Calculated properties

1. the aqueous cleavage of the Si-N bond of Si(OSiH3)(NH2)2-NHSiH3 (a cluster model of silicon oxynitride) by H3PO4, 3 further explicit waters, etchant at 1 mol/L, an alternative to the lowest path found, associative path: LC-ωPBE-D3(BJ)/SMD//B3LYP-D4 (remark: this method missed its lab check; rough, as a constrained structure stands in for a saddle; ωB97M-V's Si-N barriers are far below those from measured etch rates) ΔG‡ at 25 °C (maximum rise in G from the reactants or any prior minimum) 62.8 kJ mol⁻¹
2. Si–F bond cleavage in Si(OH)3-F by H3PO4 in aqueous solution, associative attack at 1 molar etchant, with 3 more water molecules included explicitly: PBE0-D3(BJ)/SMD//B3LYP-D4 (remark: this method missed its lab check) ΔG‡ at 25 °C (maximum rise in G from the reactants or any prior minimum) 64.5 kJ mol⁻¹, lg(k/s⁻¹) per bond from Eyring theory at 25 °C and c(etchant) = 1 mol/L 1.5
3. wet-chemical Si-Si bond oxidation by aqueous peracetic acid in a SiH2(OH)-SiH2F cluster representing silicon, 3 additional explicit water molecules, 1 M etchant, stepwise oxidation, alternative to the lowest pathway found: PBE0-D3(BJ)/SMD//B3LYP-D4 (remark: this method missed its lab check) ΔG‡ at 25 °C (maximum rise in G from the reactants or any prior minimum) 61.4 kJ mol⁻¹
4. the aqueous cleavage of the Si-O bond of SiF3-OSi(OH)2F (a cluster model of SiO2) by water (helped by H3PO4), 3 further explicit waters, etchant at 1 mol/L, an alternative to the lowest path found, associative path: PBE0-D3(BJ)/SMD//B3LYP-D4 (remark: this method missed its lab check; rough, as a constrained structure stands in for a saddle) ΔG‡ at 25 °C (maximum rise in G from the reactants or any prior minimum) 41.6 kJ mol⁻¹
5. cleavage of the W–O bond by aqueous OH⁻ in the WO2(OH)-OWO2OH cluster model of WO3, 1 further explicit water, etchant at 1 mol/L, hydrolysis: LC-ωPBE-D3(BJ)/SMD//B3LYP-D4 (remark: this method missed its lab check; the metal has fewer neighbors than in many solids, so may react far more easily than its film; the metal may hold too few waters; with so few waters the separated reactants lie too high, so the etchant seems too reactive; ωB97M-V's barriers on metals are below measured ones; forms with a further bridge, which can be much lower, were left out) ΔG‡ at 25 °C (maximum rise in G from the reactants or any prior minimum) 9.3 kJ mol⁻¹, lg(k/s⁻¹) per bond from Eyring theory at 25 °C and c(etchant) = 1 mol/L 11.2
6. aqueous cleavage of the Ge-F bond of [GeF5-F]²⁻ by acid hydrolysis with H3O⁺, 3 further explicit waters, etchant at 1 mol/L, an alternative to the lowest path found, dissociative path: LC-ωPBE-D3(BJ)/SMD//B3LYP-D4 (remark: this method missed its lab check; the vibrations don't confirm a saddle) ΔG‡ at 25 °C (maximum rise in G from the reactants or any prior minimum) 80.1 kJ mol⁻¹
7. oxidation of the Si-Si bond in the SiGe cluster model Si(GeH3)2(OH)-SiH3 by aqueous H2O2, 3 additional explicit water molecules, 1 M etchant, stepwise oxidation, alternative to the lowest pathway found: ωB97M-V/C-PCM//B3LYP-D4 (remark: this method missed its lab check) ΔG‡ at 25 °C (maximum rise in G from the reactants or any prior minimum) 114.3 kJ mol⁻¹
8. the aqueous oxidation of the Si-Ge bond of SiH2(GeH3)-GeH3 (a cluster model of SiGe) by peracetic acid with HF, 3 further explicit waters, etchant at 1 mol/L, its parts already together, one-step oxidation: LC-ωPBE-D3(BJ)/SMD//B3LYP-D4 (remark: this method missed its lab check; ωB97M-V's barriers for Ge and SiGe are far above those from measured etch rates) ΔG‡ at 25 °C (maximum rise in G from the reactants or any prior minimum) 136.2 kJ mol⁻¹, common logarithm of the transition-state theory (TST) rate per bond per second with 1 molar pre-associated etchant at 25 °C -11.1
9. the aqueous cleavage of the Sn-O bond of Sn(OH)3-OSn(OH)2CH3 (a cluster model of a tin-oxo resist) by HF2⁻, 3 further explicit waters, etchant at 1 mol/L, a path on which the metal first binds the new group: ωB97M-V/C-PCM//B3LYP-D4 (remark: this method missed its lab check; another path, with a much lower barrier, may be taken instead; the metal has fewer neighbors than in many solids, so may react far more easily than its film; the metal may hold too few waters; ωB97M-V's barriers on metals are below measured ones; forms with a further bridge, which can be much lower, were left out) ΔG‡ at 25 °C (maximum rise in G from the reactants or any prior minimum) 41.2 kJ mol⁻¹, lg(k/s⁻¹) per bond from Eyring theory at 25 °C and c(etchant) = 1 mol/L 5.6
10. aqueous cleavage of the Si-N bond of Si(NH2)2-NH in the ring Si(NH2)2NH(SiH2NH)2 (a cluster model of silicon nitride) by HF with H3O⁺, 1 M pre-complexed etchant, +3 explicit H2O, associative route: ωB97M-V/SMD//B3LYP-D4 (remark: this method missed its lab check; probably overstates the barrier, as another protonated group would leave first; another path, with a much lower barrier, may be taken instead; ωB97M-V's Si-N barriers are far below those from measured etch rates) ΔG‡ at 25 °C (maximum rise in G from the reactants or any prior minimum) 25.5 kJ mol⁻¹, common logarithm of the transition-state theory (TST) rate per bond per second with 1 molar pre-associated etchant at 25 °C 8.3
11. the aqueous cleavage of the Si-O bond of Si(NHSiH3)(OSiH3)(OH)-OSiH3 (a cluster model of silicon oxynitride) by water, 3 further explicit waters, in pure water, associative path: LC-ωPBE-D3(BJ)/SMD//B3LYP-D4 (remark: this method missed its lab check) ΔG‡ at 25 °C (maximum rise in G from the reactants or any prior minimum) 81.0 kJ mol⁻¹, log₁₀(k_TST/s⁻¹) per bond (pure H₂O, 25 °C) -1.4
12. the aqueous cleavage of the Si-Br bond of Si(SiH3)3-Br (a cluster model of silicon after a halogen's etch) by F⁻, 3 further explicit waters, etchant at 1 mol/L, associative path: LC-ωPBE-D3(BJ)/SMD//B3LYP-D4 (remark: this method missed its lab check; rough, as its top isn't a saddle) ΔG‡ at 25 °C (maximum rise in G from the reactants or any prior minimum) 55.0 kJ mol⁻¹, lg(k/s⁻¹) per bond from Eyring theory at 25 °C and c(etchant) = 1 mol/L 3.2
13. the aqueous cleavage of the Ge-O bond of Ge(OH)3-OGe(OH)3 (a cluster model of GeO2) by F⁻, 3 further explicit waters, etchant at 1 mol/L, an alternative to the lowest path found, associative path: PBE0-D3(BJ)/SMD//B3LYP-D4 (remark: this method missed its lab check) ΔG‡ at 25 °C (maximum rise in G from the reactants or any prior minimum) 59.3 kJ mol⁻¹
14. Si–O bond cleavage in Si(OH)3-OSi(OH)3 (a cluster model of SiO2) by HCl in aqueous solution, 3 additional explicit water molecules, 1 M preassociated etchant, direct pathway without an adduct, not the lowest pathway found: ωB97M-V/SMD//B3LYP-D4 (remark: this method missed its lab check) ΔG‡ at 25 °C (maximum rise in G from the reactants or any prior minimum) 83.7 kJ mol⁻¹
15. Si–N bond cleavage in Si(CH3)(NH2)2-NHSiH3 (a cluster model of SiCN) by H3PO4 in aqueous solution, associative attack at 1 molar etchant, with 3 more water molecules included explicitly: ωB97M-V/C-PCM//B3LYP-D4 (remark: this method missed its lab check; probably overstates the barrier, as another protonated group would leave first; ωB97M-V's Si-N barriers are far below those from measured etch rates) ΔG‡ at 25 °C (maximum rise in G from the reactants or any prior minimum) 74.4 kJ mol⁻¹, lg(k/s⁻¹) per bond from Eyring theory at 25 °C and c(etchant) = 1 mol/L -0.2
16. wet-etch step in which aqueous F⁻ breaks the Si-C bond of the SiC or SiCO model cluster Si(OH)3-CH2CH2SiH3, associative attack at 1 molar etchant, with 3 more water molecules included explicitly: ωB97M-V/C-PCM//B3LYP-D4 (remark: this method missed its lab check) ΔG‡ at 25 °C (maximum rise in G from the reactants or any prior minimum) 161.9 kJ mol⁻¹, lg(k/s⁻¹) per bond from Eyring theory at 25 °C and c(etchant) = 1 mol/L -15.6
17. Si–O bond scission in Si(OH)F2-OSi(OH)3, a molecular model of SiO2, via acidic hydrolysis with H3O⁺ in water, 3 additional explicit waters, etchant concentration 1 mol/L, associative mechanism, alternative to the lowest-energy path located: LC-ωPBE-D3(BJ)/SMD//B3LYP-D4 (remark: this method missed its lab check; probably too high, as the hydronium must stay beside the bond) ΔG‡ at 25 °C (maximum rise in G from the reactants or any prior minimum) 82.3 kJ mol⁻¹
18. the aqueous cleavage of the Si-N bond of Si(OH)2-NH in the ring Si(OH)2NH(SiH2NH) (a cluster model of silicon nitride) by HF with H3O⁺, 3 further explicit waters, etchant at 1 mol/L, its parts already together, associative path: PBE0-D3(BJ)/SMD//B3LYP-D4 (remark: this method missed its lab check; ωB97M-V's Si-N barriers are far below those from measured etch rates) free energy of activation ΔG_act (25 °C, max. rise from reactants or any prior minimum, even off-path) 12.3 kJ mol⁻¹, common logarithm of the transition-state theory (TST) rate per bond per second with 1 molar pre-associated etchant at 25 °C 10.6
19. aqueous cleavage of the Si-H bond of Si(SiH3)3-H (a cluster model of silicon) by HF with H3O⁺, 1 M pre-complexed etchant, +3 explicit H2O, direct reaction, no adduct formed: LC-ωPBE-D3(BJ)/SMD//B3LYP-D4 (remark: this method missed its lab check) ΔG‡ at 25 °C (maximum rise in G from the reactants or any prior minimum) 117.4 kJ mol⁻¹, common logarithm of the transition-state theory (TST) rate per bond per second with 1 molar pre-associated etchant at 25 °C -7.8
20. the aqueous cleavage of the Nb-N bond of NbO(OH)2-NHNbO(OH)2 (a cluster model of the oxidised surface of a nitride of Nb) by water, 3 further explicit waters, in pure water, hydrolysis: ωB97M-V/C-PCM//B3LYP-D4 (remark: this method missed its lab check; the metal has fewer neighbors than in many solids, so may react far more easily than its film; the metal may hold too few waters; ωB97M-V's barriers on metals are below measured ones; forms with a further bridge, which can be much lower, were left out) ΔG‡ at 25 °C (maximum rise in G from the reactants or any prior minimum) 27.8 kJ mol⁻¹, log₁₀(k_TST/s⁻¹) per bond (pure H₂O, 25 °C) 7.9
21. aqueous cleavage of the Si-Sb bond of SiH2(OH)-SbH2 (a cluster model of antimony-doped silicon) by OH⁻, adduct-free direct alternative to the lowest reaction path identified, at 1 M etchant with 3 more explicit waters: ωB97M-V/C-PCM//B3LYP-D4 (remark: this method missed its lab check) ΔG‡ at 25 °C (maximum rise in G from the reactants or any prior minimum) 54.6 kJ mol⁻¹
22. cleavage of the Ge–Si bond by aqueous OH⁻ in the Ge(OH)2F-SiH3 cluster model of SiGe, associative attack at 1 molar etchant, with 3 more water molecules included explicitly: ωB97M-V/C-PCM//B3LYP-D4 (remark: this method missed its lab check; ωB97M-V's barriers for Ge and SiGe are far above those from measured etch rates) ΔG‡ at 25 °C (maximum rise in G from the reactants or any prior minimum) 110.0 kJ mol⁻¹, lg(k/s⁻¹) per bond from Eyring theory at 25 °C and c(etchant) = 1 mol/L -6.5
23. aqueous cleavage of the Hf-N bond of Hf(NH2)3-NHHf(NH2)3 (a cluster model of a nitrogen-rich nitride of Hf) by HF with H3O⁺, pathway with the new ligand coordinating to the metal first, 3 additional explicit waters, preformed etchant complex at 1 mol/L: ωB97M-V/SMD//B3LYP-D4 (remark: this method missed its lab check; the metal has fewer neighbors than in many solids, so may react far more easily than its film; the metal may hold too few waters; ωB97M-V's barriers on metals are below measured ones; forms with a further bridge, which can be much lower, were left out) ΔG‡ at 25 °C (maximum rise in G from the reactants or any prior minimum) 44.1 kJ mol⁻¹, common logarithm of the transition-state theory (TST) rate per bond per second with 1 molar pre-associated etchant at 25 °C 5.1
24. Si-H scission by F⁻(aq) (SiGe model cluster: Si(GeH3)2(OH)-H), 3 additional explicit waters, etchant concentration 1 mol/L, associative mechanism, alternative to the lowest-energy path located: LC-ωPBE-D3(BJ)/SMD//B3LYP-D4 (remark: this method missed its lab check) ΔG‡ at 25 °C (maximum rise in G from the reactants or any prior minimum) 98.4 kJ mol⁻¹